DFT results

Within PBEsol, Hf5W2 (R-3m, No. 166) is found to have an energy of formation of 0.15 eV/atom.

CrPt5P (P4/mmm, No. 123) was studied in MACE-MPA-0 (machine-learned potential), where its energy of formation equals -0.31 eV/atom.

Mg2SnSe4 (Fd-3m, No. 227) (+1.6% isotropic strain within the (001) plane) was studied in MS0, where its volume equals 25.2 Å³/atom.

V8CrMo3 (C2/m, No. 12) was studied in LDA, where its density of states within about 0.4 eV of the Fermi level equals 1.146 states/eV per atom.

Mn3IrRhSe8 (Cm, No. 8) (pressure: 2 GPa) was studied in r2SCAN (remark: not the ground state), where its calculated band gap equals 0.00 eV.

Pt6Ag2Zn (Fmmm, No. 69) (+3.6% biaxial strain in (001), no Poisson relaxation) was studied in HISS, where its density of states within about 0.2 eV of the Fermi level equals 0.455 states/eV per atom, its energy relative to the unstrained cell equals 51.09 meV/atom and its mean in-plane stress, positive in tension equals 13.30 GPa.

Sc6AsP2Sb3 (C2/m) (-1% biaxial strain in the (010) plane) was studied in HSE12s+SOC, where its density of states within about 0.4 eV of the Fermi level equals 0.148 states/eV per atom.

Within revTPSS, VO (R-3m) (started as C2/m) is found to have an energy of formation of -1.70 eV/atom. In the lab, VO (face-centred cubic, Fm-3m) shows a formation enthalpy of -431.8 kJ/mol (298 K).

Within r²SCAN+D3(BJ), C2H9N4O4As (Cc, No. 9) is found to have a lattice constant a of 6.637 Å, a lattice constant c of 16.40 Å, a density of 2.091 g/cm³, a mean distance to the nearest neighbour of 1.162 Å, a β of the conventional cell of 96.57 ° and a shortest distance from N to its first shell of neighbours of 1.012 Å.

Within PBEsol, ZnLuAlSe4 (I-4, No. 82) is found to have a volume of 26.4 Å³/atom.

Au6NiBi (P4/mmm, No. 123) was studied in PBEsol, where its elastic constant C33 equals 149.8 GPa, its elastic constant C44 equals 14.62 GPa, its Poisson's ratio (Hill average) equals 0.460, its longitudinal speed of sound in a polycrystal equals 3.047 km/s, its transverse speed of sound in a polycrystal equals 0.828 km/s and its elastic Debye temperature equals 108.0 K.

Within PBEsol+DMFT, SrCrS2 (P4/nmm, No. 129) (in the BaCrS2 lattice) is found to have a calculated band gap of 0.00 eV.

Within PBEsol, Fe3Pt2 (P63/mmc, No. 194) is found to have a density of states within about 0.2 eV of the Fermi level of 0.974 states/eV per atom, a spin polarisation near the Fermi level of -80.95 % and a largest spin moment on one atom of 3.158 μB.

Ca5Mg4Al (P4/mmm, No. 123) was studied in HSE06, where its volume equals 30.4 Å³/atom.

Ti5Zn3 (Cmmm, No. 65) was studied in PBEsol, where its density of states within about 0.2 eV of the Fermi level equals 0.999 states/eV per atom, its shear modulus (Hill average) equals 53.42 GPa, its Young's modulus (Hill average) equals 139.3 GPa, its Poisson's ratio (Hill average) equals 0.303, its longitudinal speed of sound in a polycrystal equals 5.658 km/s and its transverse speed of sound in a polycrystal equals 3.005 km/s.

Within PBE0, MgPb3Sn2S6 (P3m1) (-1.5% biaxial strain in the (0001) plane, other dimensions held) (remark: doubtful) is found to have a calculated smallest direct gap of 0.926 eV.